When Ru(i) in niobium(III) nitride (P-6m2) is calculated with RPBE on r²SCAN geometries (remark: not checked against measurements), the impurity formation energy of Ru with μ_Ru = E_bulk(Ru) is 9.92 eV.

When the band of the Si-O stretch of O bonded to Hf and Si (mixed with the Si-O stretch of OH bonded to Si; motion of the slab's own bonds; the higher in wavenumber of 2 such; one mode per cell) at the reacting site after the step O-H* + O-Hf(C5H5)(NMe2)2* → (O)2Hf(C5H5)(NMe2)* + HNMe2 (earlier: HfCp(NMe2)3 binds at O-H and loses NMe2 as HNMe2) on amorphous SiO2 with 4.1 OH/nm² (A_cell = 1.5 nm²) is calculated with DFT (PBEsol) (remark: not checked against measurements; one small patch, and a learned potential made the glass; the product may have lower forms), the IIR per cell (E ⊥ surface) is 410 km/mol.

We ran DFT (r2SCAN) on a Si dangling bond (backed by two Si and one O) near the interface of HfO2 on Si(001) (0.6 Å into the Si from interface 2, the lower (001) face of Si against HfO2) (remark: one site in one model; the same calculation in HSE06 failed its lab check) and found that its +1/0 trap level above the silicon valence band edge is 0.01 eV and its 0/-1 trap level above the silicon valence band edge is 0.75 eV.

We ran LC-ωPBE-D3(BJ)/SMD//B3LYP-D4 on the reaction in water of the H2F3⁻ anion with the silicon nitride model compound SiF3-N(SiH3)2 to break the Si–N bond (3 added explicit waters, c(etchant) = 1 mol/L, along the associative path) (remark: this method missed its lab check; no saddle was found, so a constrained structure stands in for it) and found that its relative Gibbs energy of TS4 (Si-N bond breaking, 25 °C, separated reactants set to zero) is -42.7 kJ/mol.

We ran HSE06 ΔSCF on a Ga atom (bonded to 3 N at 1.98 to 2.01 Å; 0.0 Å from the defect's centre; 0.6 Å into the GaN from the interface at the Ga face (0001) of GaN) at a Ga dangling bond (backed by three N) (charge 0; spin moment 1 μB; 0.6 Å into the GaN from the interface at the Ga face (0001) of GaN) in a stack of SiO2 on the polar faces of GaN (remark: atoms' shifts narrowly missed their lab check; one small model of the interface; the mean of any spin-split line) and found that its defect-induced shift in the Ga 2p binding energy of the same atom is 0.13 eV.

When the gas-phase dissociative electron attachment e⁻ + InCl2(AsH3) → InCl2⁻ + AsH3 is calculated with CCSD(T)//ωB97X-D3(BJ) (remark: not checked against measurements), the 0 K thermochemical limit for the reaction is -3.02 eV.

When one Cl2 molecule in H-containing amorphous SiOCN (11 at.% H, simulated as Si40O40N18C10H14) (lowest-energy interstitial site of one cell, centre 2.9 Å from the nearest pristine host atom, shortest contact with the host Cl···N 2.62 Å) is calculated with rev-vdW-DF2 on r²SCAN+rVV10 geometries (remark: not checked against measurements; the glass is a bond-switching model; for the intact gas, which may also react with the glass), the E(host + dissolved gas) − E(host) − E(free gas) is -0.81 eV.

When SiH3CH3* on Si-terminated t-MoSi2(112) is calculated with rev-vdW-DF2 (remark: this method missed its lab check), the adsorption energy E_ads (negative = bound) is -0.32 eV and the formation energy referenced to gas-phase CH4, SiH4 and H2 is -0.07 eV.